Within LAK on r²SCAN geometries, a Ga atom (bonded to 4 O; 3.94 Å from the defect) at an O vacancy holding two H (charge 0; as two H on metals; the missing O was bonded to 4 In; nearest metals In at 2.1 Å, In at 2.3 Å, In at 2.3 Å, In at 2.5 Å and Zn at 3.5 Å) in low-density a-InGaZnO₄ (ρ = 5.53 g/cm³) (remark: such values missed their lab check; a learned potential made the glass; the structure isn't a minimum in HSE06) is found to have a C_Q(⁷¹Ga) of -11.9 MHz. Within HSE06+D3(BJ), an O dangling bond (backed by two Hf) with added H near the interface of amorphous HfO2 on monolayer WSe2 (1.5 Å into the amorphous HfO2 from interface 1) (remark: one site in one model; shallow levels aren't counted; a lower structure may be missing) is found to have a q (stable for all EF in the 1L-WSe₂ gap) of 0.00 e. a single iridium adatom on iridium (111) with manganese on a quarter of the top-layer lattice sites was studied in RPBE (remark: the same calculation in r2SCAN+rVV10 missed its lab check on metal adatoms; the added element's arrangement is assumed), where its adatom binding energy relative to the free atom (negative = bound) equals -5.150 eV. The reaction MoCl5 → MoCl4* + Cl* (opening one of the surface's Si-O bonds) on dried a-SiO₂ with strained, exposed Si sites and 1.4 free OH/nm² (lateral cell area: 1.45 nm²) was studied in HSE06-D3(BJ)//r²SCAN+rVV10 (remark: not checked against measurements; one patch of a glass that a learned potential made; the slab has a lower form), where its reaction energy with the products still adsorbed, referenced to the separated reactants equals -3.44 eV. An O atom (bonded to 3 In and 1 Zn; 2.22 Å from the defect) at an O vacancy (charge +2; the missing O was bonded to 3 In; nearest metals In at 2.3 Å, In at 2.5 Å, In at 3.0 Å, In at 3.2 Å and In at 3.5 Å) in amorphous In-Ga-Zn oxide (In:Ga:Zn = 10:1:1) was studied in r2SCAN (remark: such values missed their lab check; a learned potential made the glass), where its C_Q (e²qQ/h) of ¹⁷O equals 2.75 MHz and its ηQ equals 0.81. An ordered monolayer of the amine C6H7N (R-NH2 → RNH2*, R = phenyl) on unmodified HfO₂(1̄11) in the monoclinic phase (packing density 2.29 molecules/nm², 1 per supercell) was studied in BEEF-vdW on rev-vdW-DF2 geometries (remark: this kind of calculation missed its lab check; such changes were mostly too negative), where its work function shift ΔΦ on coating (vacuum-level step, excluding band bending) equals -1.21 eV. H₃PO₄ attack on a Ge(OH)₃-OSiH₃ cluster representing oxidized SiGe with Ge–O bond rupture in aqueous medium (3 additional explicit water molecules, 1 M etchant, associative mechanism) was studied in r²SCAN-D4/SMD//B3LYP-D4 (remark: this method missed its lab check), where its effective activation Gibbs energy at 25 °C (maximum rise above the lowest preceding minimum, reactants included) equals 29.5 kJ/mol and its log10 of the reaction rate per bond in 1/s from the Eyring equation at 25 °C with 1 M etchant equals 7.6. Within harmonic transition-state theory on r²SCAN+rVV10//rev-vdW-DF2, *Al(C₂H₅)₃I → *Al(C₂H₅)₃ + *I on Al₃Ti(110) (Al-terminated) (remark: the same calculation in rev-vdW-DF2 missed its lab check on barriers; only an estimate, as no saddle converged; a reactant or product has no intact minimum) is found to have a log10 of the forward rate constant in s⁻¹ at 200 °C of 9.0, a log10 of the forward rate constant in s⁻¹ at 300 °C of 9.8 and a log10 of the forward rate constant in s⁻¹ at 400 °C of 10.3. [In(C₆H₅O)(H₂O)₅]²⁺(aq) (octahedral, singlet, ligand bound by 1 phenolic O; ligand, in any protonation state: phenolate) was studied in ωB97M-V/SMD//B3LYP-D4 with no outer waters, where its IAO partial charge of In equals 1.69 e, its intrinsic atomic orbital charge on the phenolate ligand equals -0.63 e, its mean net charge per inner-sphere water molecule in the intrinsic atomic orbital basis equals 0.19 e and its most positive H atomic charge (IAO) equals 0.446 e. Within HSE06, lithium substituting for gallium (Li(Ga)) in beta-Ga₂O₃ in C2/m (minimum-energy configuration at every charge state) (remark: not checked against measurements) is found to have a defect relaxation volume for q = 0 of 2.8 Å^3. Within DD-RSH-CAM, calcium substituting for zinc (Ca(Zn)) in wurtzite ZnO (remark: a charge may not be stable; a further charge may be stable) is found to have a highest thermodynamically stable charge state of 2 e and a lowest thermodynamically stable charge state of 0.00 e. Within RPBE//rev-vdW-DF2, the surface reaction CH₃C_ads → CH₃_ads + C_ads at the Si-terminated (111) surface of CoSi₂ (remark: not checked against measurements; the surface itself rearranges) is found to have a ΔEr (each adsorbed species calculated separately) of 0.73 eV. the gas-phase reaction Sn(nPr)Cl3 → SnCl3 + nPr was studied in a collision-limit estimate on PBE0-D3(BJ) (remark: not checked against measurements), where its upper-limit estimate of log10(k∞ / s⁻¹) at T = 200 °C equals -9.5, its upper-limit estimate of log10(k∞ / s⁻¹) at T = 300 °C equals -4.4 and its upper-limit estimate of log10(k∞ / s⁻¹) at T = 400 °C equals -0.8. Within HSE06 on r²SCAN geometries, a Zn atom (bonded to 4 O; 3.07 Å from the defect) at interstitial H (charge +1; as a hydroxyl; nearest metals Zn at 2.4 Å, Zn at 2.5 Å, Zn at 2.7 Å, Ga at 2.9 Å and In at 2.9 Å) in amorphous In-Ga-Zn oxide (In:Ga:Zn = 1:3:6) (remark: such values missed their lab check; a learned potential made the glass) is found to have a ⁶⁷Zn NQCC (C_Q) of 26.2 MHz. polar orthorhombic (Pca21) ZrO2 with Bi on 12.5% of the cation sites and compensating vacancies on 3.12% of the O sites (stress-free, one quasi-random Zr28Bi4O62 cell) was studied in r2SCAN (remark: not checked against measurements), where its lattice parameter a equals 5.369 Å, its lattice constant b equals 5.126 Å and its lattice constant c equals 5.153 Å. An O atom (bonded to 3 Al of the surface) of the adsorbed product of the step MoO2Cl2 → MoOCl2* + O* on bare (111)-oriented aluminum surface (adsorbate coverage of 0.91 per nm²) was studied in RPBE ΔSCF on r²SCAN+rVV10 geometries (remark: its lab check passed, but had no case like this; the product may have lower forms), where its oxygen 1s electron binding energy below the Fermi level after calibration against a single experimental peak equals 530.95 eV.